Simulation summary

With r2SCAN meta-GGA, we obtain for intermetallic La3IrAg in P-1 a ρ × λ (worst axis) of 28.5 ×10⁻¹⁶ Ω m². With r2SCAN meta-GGA, we obtain for intermetallic Zr2TaRu in Imm2 a ρ × λ (worst axis) of 21.2 ×10⁻¹⁶ Ω m². With r2SCAN meta-GGA, we obtain for intermetallic Ca3Au4Sn2 in C2/m a ρ × λ (worst axis) of 35.7 ×10⁻¹⁶ Ω m². With r2SCAN meta-GGA, we obtain for Sc5Si2S2 in Cmce a ρ × λ (worst axis) of 29.4 ×10⁻¹⁶ Ω m² and a charge-current spin polarization Pj of 11 %. With r2SCAN meta-GGA, we obtain for Ta3W2Rh in P4/mmm a ρ × λ (worst axis) of 16.2 ×10⁻¹⁶ Ω m². Calculations on Y2CBi in P6_3/mmc with r2SCAN meta-GGA yield a ρ × λ (worst axis) of 225 ×10⁻¹⁶ Ω m². Calculations on intermetallic Mg2Pt3Al in P-3m1 with r2SCAN meta-GGA yield a ρ × λ (worst axis) of 8.98 ×10⁻¹⁶ Ω m². With r2SCAN meta-GGA, we obtain for intermetallic Cu2GaAl in Pmmn a ρ × λ (worst axis) of 19.9 ×10⁻¹⁶ Ω m². Calculations on intermetallic Ni4CuGa3 in P4/mmm with r2SCAN meta-GGA yield a ρ × λ (worst axis) of 9.73 ×10⁻¹⁶ Ω m². With r2SCAN meta-GGA, we obtain for YHfNi2As2 (yttrium hafnium nickel arsenide) in P6_3/mmc a ρ × λ (worst axis) of 26.3 ×10⁻¹⁶ Ω m². With r2SCAN meta-GGA, we obtain for intermetallic BaPdAu11 in C2/m a ρ × λ (worst axis) of 26.4 ×10⁻¹⁶ Ω m². Calculations on TiTa in P4/nmm with r2SCAN meta-GGA yield a ρ × λ (worst axis) of 8.62 ×10⁻¹⁶ Ω m².